{"compound": "Y_Hf–V_O pair at the 180° domain wall lying in the (110) plane of the polar o-phase (Pca2₁) of HfO₂", "system": "with the tetragonal pattern reversed and the polar layers in register, charge +1, defect at (0, 0, 0) and (0.25, -0.25, 0.25) of the non-polar parent's cell, 3-fold O site, one defect per 73 Å² of wall", "method": "LDA on r2SCAN+rVV10 geometries", "remark": "not checked against measurements; uncorrected for its images' field, which can attract the wall", "defect binding energy at the domain wall, where positive values favour binding [eV]": 1.000, "magnitude of the defect energy difference between the two domains [eV]": 0.000}
{"compound": "substitutional Y_Hf defect at the (110) 180° domain wall of Pca2_1 Hf₀.₅Zr₀.₅O₂", "system": "with the tetragonal pattern reversed and the polar layers in register, cations ordered in planes that alternate along c, charge -1, defect at (0.5, 0.5, 0) of the non-polar parent's cell, one defect per 74 Å² of wall", "method": "HSE06 on r2SCAN+rVV10 geometries", "remark": "not checked against measurements; uncorrected for its images' field, which can attract the wall", "defect binding energy at the domain wall, where positive values favour binding [eV]": 0.091, "magnitude of the defect energy difference between the two domains [eV]": 0.000}
{"compound": "Hf in place of Al at the 180° domain wall on (10-10) in wurtzite AlN", "system": "the zigzag inversion boundary IDB*, at -2% biaxial strain across the polar axis, charge +1, one defect per 92 Å² of wall", "method": "r2SCAN on r2SCAN+rVV10 geometries", "remark": "not checked against measurements; uncorrected for its images' field, which can attract the wall", "defect binding energy at the domain wall, where positive values favour binding [eV]": 0.013, "magnitude of the defect energy difference between the two domains [eV]": 0.000}
{"compound": "Zr in place of Hf at the 180° domain wall on (110) in polar orthorhombic (Pca21) Hf0.5Zr0.5O2", "system": "with the tetragonal pattern reversed and the polar layers in register, cations ordered in planes that alternate along c, charge 0, defect at (0, 0, 0) of the non-polar parent's cell, one defect per 74 Å² of wall", "method": "r2SCAN+rVV10", "remark": "not checked against measurements", "defect binding energy at the domain wall, where positive values favour binding [eV]": 0.001, "magnitude of the defect energy difference between the two domains [eV]": 0.000}